{"compound": "trigonal SnHfSSe3", "space_group": "P3m1", "method": "HSE06+D3(BJ)", "theoretical largest Eg near the Fermi energy [eV]": 0.851, "theoretical E_gap (HOMO-LUMO) [eV]": 0.851}
{"compound": "orthorhombic Ni3V", "space_group": "Pmmn", "method": "HSE12s", "near-Fermi-level density of states (DOS, window half-width ≈ 0.2 eV) [states/eV per atom]": 0.493}
{"compound": "monoclinic Zn2Mg2S3Se", "space_group": "Pm", "method": "DFT-PBEsol", "theoretical largest Eg near the Fermi energy [eV]": 2.206, "theoretical E_gap (HOMO-LUMO) [eV]": 2.206}
{"compound": "hexagonal AuSrSi", "space_group": "P-6m2", "system": "gold-site lithium (LiAu), 1 in 8", "method": "r2SCAN+SOC", "substitution energy [eV]": 1.51}
{"compound": "trigonal Sn2CuAu", "space_group": "P-3m1", "system": "neutral tin-site vacancy (VSn) (next to 6 Au), 36-atom cell", "method": "DFT (r2SCAN)", "average outward displacement of the defect's nearest neighbors [angstrom]": -0.041, "largest host-atom relaxation distance [angstrom]": 0.076}
{"compound": "monoclinic NbTiCN", "space_group": "C2/m", "method": "MACE-MPA-0 (machine-learned potential)", "lowest zone-centre optic mode frequency (negative when imaginary) [1/cm]": 127.8}
{"compound": "orthorhombic V2Mg3O8", "space_group": "Cmce", "system": "magnesium-site calcium (Ca(Mg)) (site 2 of 2), 1 in 6", "method": "r2SCAN+SOC", "theoretical largest Eg near the Fermi energy [eV]": 3.709, "theoretical E_gap (HOMO-LUMO) [eV]": 3.709, "experiment": "undoped V2Mg3O8 (Cmce): optical gap 3.85 eV (fundamental absorption boundary, optical absorption)"}
{"compound": "tetragonal BiZrY", "space_group": "I4/mmm", "method": "DFT (r2SCAN)", "cell volume per atom [Å³/atom]": 26.6}
{"compound": "trigonal In3AuCa3Ge2", "space_group": "P31m", "system": "neutral germanium-site vacancy (VGe), 27-atom cell", "method": "MS1", "near-Fermi-level density of states (DOS, window half-width ≈ 0.4 eV) [states/eV per atom]": 0.256}
{"compound": "tetragonal SnIn2CuAu2", "space_group": "P-4m2", "system": "indium-site cadmium (CdIn) (4-fold site), 1 in 8", "method": "DFT (r2SCAN)", "near-Fermi-level density of states (DOS, window half-width ≈ 0.4 eV) [states/eV per atom]": 0.353}
{"compound": "monoclinic Pb3Si3C4Ge2", "space_group": "Cm", "method": "PET-OMat-S (machine-learned potential)", "cell volume per atom [Å³/atom]": 18.1}
{"compound": "orthorhombic SnAl6In2Sb7", "space_group": "Imm2", "system": "middle pair", "method": "DFT-PBEsol", "theoretical E_gap (HOMO-LUMO) [eV]": 0.000}